{"compound": "CuHgSI", "space_group": "Pna21", "system": "(010) surface, 12.5 Å film", "method": "HISS", "E_vac − E_CBM [eV]": 3.90}
{"compound": "Pb6 S1 Se3 Te2", "space_group": "Pmm2", "method": "r2SCAN meta-GGA", "lattice parameter a [Å]": 4.419, "lattice parameter b [Å]": 6.294, "lattice parameter c [Å]": 13.30}
{"compound": "L21 ScCu2Ga", "system": "lutetium on the scandium site (Lu_Sc), 1 in 8", "method": "GGA-PBEsol", "density of states N(E) averaged over approximately E_F ± 0.4 eV [states/eV per atom]": 0.348}
{"compound": "spinel SnGe2N4", "system": "neutral germanium vacancy defect (v_Ge), 28-atom cell, from the pure elements", "method": "r2SCAN meta-GGA", "formation energy E_f [eV]": 7.78}